First-principles data

PET-MAD-S 1.6 (machine-learned potential) run on monoclinic CHfN5Ti5 [Cm, no. 8] finished: cell volume per atom = 10 Å^3/atom
DFT-PBEsol run on Ga3PAs2 [P3m1] finished: heat of formation = -0.3 eV per atom
DFT-r2SCAN run on tetragonal CCd2PY [P4mm, no. 99] (remark: doubtful) finished: cell parameter along the c axis = 5.786 Å, mean Cd-site bond distance (CN = 2) = 2.215 Å
PBE+D3(BJ) run on rhombohedral P2PbSi [R3m, no. 160], pressure: 4 GPa (remark: doubtful: the k-mesh, or the interpolation on it, may be too coarse) finished: cell volume per atom = 23 Å^3/atom
DFT-PBE run on trigonal AsGaIn2Sb2 [P3m1, no. 156] finished: minimum optical phonon frequency ω_min at the Γ point (imaginary modes negative) = 33.92 cm⁻¹
r2SCAN+rVV10 run on rhombohedral P4Te3 [R-3m, no. 166] finished: cell volume per atom = 22 Å^3/atom
DFT-PBEsol run on monoclinic Co2InSb [C2/m, no. 12] finished: cell volume per atom = 16 Å^3/atom
vdW-DF-cx run on MgCu2-type Al2Sr [Fd-3m, no. 227] finished: cell volume per atom = 23 Å^3/atom
CHGNet 0.3.0 (machine-learned potential) run on rhombohedral Co2O6PbTi [R3, no. 146] finished: C11 = 151.8 GPa, C12 = 112.4 GPa, C13 = 70.73 GPa, C33 = 122.5 GPa, C44 = 12.39 GPa
revPBE run on orthorhombic Fe5Mn2Pt [Amm2, no. 38], in the Mn2Fe5Ni lattice finished: near-Fermi-level density of states (DOS, window half-width ≈ 0.2 eV) = 1.267 states/eV per atom, near-E_F spin polarization = 11.40 %, largest atomic spin magnetic moment = 2.310 μ_B
MACE-MPA-0 (machine-learned potential) run on AuMnC2O6 [R-3], at 10 GPa finished: cell volume per atom = 11 Å^3/atom
PET-MAD-S 1.6 (machine-learned potential) run on molybdenum diselenide, 2D sheet finished: minimum optical phonon frequency ω_min at the Γ point (imaginary modes negative) = 155.1 cm⁻¹
GW (G₀W₀@LDA) run on hexagonal AlBN2 [P-6m2, no. 187], pressure: 6 GPa finished: calculated band gap = 3.3 eV
DFT-r2SCAN run on trigonal As3GaIn2 [P3m1, no. 156] finished: calculated band gap = 0.0 eV
PBEsol+D3 run on hexagonal ordered GaSe0.5S0.5 [P-6m2, no. 187], -1.5% (0001) biaxial strain finished: total energy per atom referenced to zero strain = 4.471 meV/atom, average of the two in-plane principal stresses (tension taken as positive) = -2.038 GPa
DFT-PBE run on MgCd2ZnTe4 [Pmmm], at 3 GPa finished: a-axis lattice constant = 4.169 Å, b lattice parameter = 5.907 Å, cell parameter along the c axis = 8.373 Å, mass per unit volume = 6.643 g cm⁻³, mean distance to the closest neighbouring atom = 2.934 Å, mean Te-site bond distance (CN = 6) = 2.954 Å
PBE+D3(BJ) run on trigonal ordered AlTe0.25Se0.5S0.25 [P3m1, no. 156], in the Ga4TeSe2S lattice (remark: without LO-TO splitting) finished: highest Γ-point phonon frequency = 459 cm⁻¹
DFT-PBEsol run on Fe4PtNi3 [C2/m], +2% biaxial strain in the (001) plane finished: cell volume per atom = 12 Å^3/atom
DFT-r2SCAN run on tetragonal BTO [I4/m, no. 87] finished: a-axis lattice constant = 12.60 Å, cell parameter along the c axis = 3.847 Å, mass per unit volume = 5.073 g cm⁻³, mean distance to the closest neighbouring atom = 1.978 Å, smallest first-neighbour distance of oxygen = 1.805 Å, maximum first-shell bond length around oxygen = 1.985 Å; vs experimental value: BaTiO3 (phase not stated): density 5.9 g/cm³ (described as isotropic)
DFT (LDA) run on hexagonal As3Ca5H [P6_3/mcm, no. 193], -1% (0001) biaxial strain finished: calculated band gap = 0.3 eV
DFT-PBE run on monoclinic ordered Ga0.8Al0.2As [Cm, no. 8], uniaxial [010] strain of +2%, laterally clamped (remark: doubtful: the gap is so narrow that the bands may be inverted) finished: electron effective mass m* = 0.02 m_e
DFT-PBEsol run on trigonal CdMgO6Zn4 [P3m1, no. 156], uniaxial [1-100] strain of +1.5%, laterally clamped (remark: doubtful: the gap is so narrow that the bands may be inverted) finished: electron effective mass m* = 0.14 m_e
PET-MAD-S 1.6 (machine-learned potential) run on rhombohedral ordered Hg0.5Zn0.5Te [R3m, no. 160] finished: bulk modulus B = 43 GPa
DFT-PBEsol run on tetragonal barium peroxide finished: a-axis lattice constant = 3.773 Å, mass per unit volume = 5.849 g cm⁻³, mean distance to the closest neighbouring atom = 1.864 Å; vs experimental value: a = 3.806, c = 6.841 Å (C11), density 5.43 g/cm³ (tetragonal)
PET-OMAD-S (machine-learned potential) run on rhombohedral Al2BGaInN5 [R3m, no. 160] finished: minimum optical phonon frequency ω_min at the Γ point (imaginary modes negative) = 63.83 cm⁻¹
rev-vdW-DF2 run on rhombohedral C3Si3Sn2Ti2 [R3m, no. 160] finished: cell volume per atom = 15 Å^3/atom
DFT-PBE run on S4SnTi, 2D sheet, uniaxial strain of +3% parallel to the shortest primitive vector finished: a-axis lattice constant = 3.656 Å, b lattice parameter = 6.248 Å, mean distance to the closest neighbouring atom = 2.495 Å, separation of the outermost nuclei along the surface normal = 2.875 Å, smallest first-neighbour distance of titanium = 2.477 Å, maximum first-shell bond length around titanium = 2.482 Å
DFT-r2SCAN run on cubic Co2Nb [Fd-3m, no. 227], in the MoCo2 lattice finished: near-Fermi-level density of states (DOS, window half-width ≈ 0.2 eV) = 0.742 states/eV per atom, near-E_F spin polarization = 13.13 %, largest atomic spin magnetic moment = 1.517 μ_B
DFT-PBE run on CrGe2Te6W, 2D sheet finished: net magnetic moment μ = 0.5 Bohr magnetons per atom
PET-MAD-S 1.6 (machine-learned potential) run on monoclinic Al2AsInSb2 [Cm, no. 8] (remark: without LO-TO splitting) finished: highest Γ-point phonon frequency = 335 cm⁻¹
DFT (LDA) run on orthorhombic O6Si2Sn [C222, no. 21] finished: a-axis lattice constant = 5.172 Å, b lattice parameter = 9.440 Å, cell parameter along the c axis = 5.832 Å, mass per unit volume = 3.159 g cm⁻³, mean distance to the closest neighbouring atom = 1.641 Å
DFT-PBE run on hexagonal diamond silicon [P6_3/mmc, no. 194] finished: C33 = 205.0 GPa, C44 = 48.74 GPa, VRH Poisson's ratio = 0.219, empirical-model Hv = 9.277 GPa, longitudinal wave velocity of the polycrystalline aggregate = 8.651 km/s, v_t (polycrystal) = 5.190 km/s; vs experimental value: Si (Fd-3m): Poisson's ratio 0.27 (single crystal, in (100) plane), Knoop hardness 1100 kgf/mm² (298 K), longitudinal speed of sound 9.04 km/s, transverse speed of sound 5.35 km/s (298 K, isotropic average from elastic moduli)